Co2LaZr in P4/mmm, tetragonal by MACE-MPA-0 (machine-learned potential) -> mean atomic volume 18.8 Å3/atom
Ca2Ga4PdPtSn2 in Amm2, orthorhombic by r²SCAN (remark: doubtful: the k-mesh, or the interpolation on it, may be too coarse) -> a-axis lattice constant 5.983 angstrom, b lattice parameter 6.004 angstrom
BaCaMg in I4mm, tetragonal, +2% biaxial strain in the (110) plane, other dimensions held by PET-OMat-S (machine-learned potential) (remark: without LO-TO splitting) -> highest Γ-point phonon frequency 165 cm^-1
Br4Cl2Cs2Ti in I4/mmm, tetragonal, on the lattice of Rb2TiBr4Cl2 by PBEsol -> calculated band-gap energy 1.44 eV
Pb5SnTe6 in P-31m, trigonal by HSE03 -> mean atomic volume 34.9 Å3/atom
ordered In0.4Ga0.4Al0.2As in Imm2, orthorhombic, on the lattice of In2Ga2AlP5 by HSE06 -> calculated band-gap energy 1.56 eV
FePo6Sc5 in P-31m, trigonal by r²SCAN (remark: not the ground state; doubtful: the run may have ended in a false, metastable or unconverged electronic or spin state) -> lowest zone-center optical phonon frequency (negative if imaginary) -163.3 cm^-1
MoPd4 in I4/m, tetragonal, +3% biaxial strain in the (001) plane, other dimensions held by PBEsol (remark: without LO-TO splitting) -> highest Γ-point phonon frequency 193 cm^-1
La2MgO6Si in I4/m, tetragonal by r²SCAN -> ΔE_f -3.44 eV/atom
ScAuO2 in P63/mmc by r²SCAN+rVV10 -> ΔE_f -2.47 eV/atom
Br4Cl2InRbSn in C2, monoclinic, -1.6% biaxial strain in the (001) plane by PBEsol -> strain energy per atom 1.324 meV atom⁻¹, average in-plane normal stress (+ tensile, − compressive) -0.358 GPa
B2GaInP3Sb in Cm, monoclinic by MACE-MPA-0 (machine-learned potential) (remark: doubtful: it relaxed to a cell whose proportions differ from the given one's by over 8%) -> Voigt–Reuss–Hill shear modulus 26.04 GPa, VRH-averaged elastic modulus E 69.85 GPa, Poisson's ratio from the Hill-averaged bulk and shear moduli 0.341, empirically estimated Vickers hardness 3.932 GPa, longitudinal sound velocity v_l (polycrystalline) 4.764 km s⁻¹, S-wave velocity of the polycrystalline material 2.340 km s⁻¹